DFT results

[HSE06] Rb2NiOs3O12 in C2, no. 5: theoretical band gap = 0.65 eV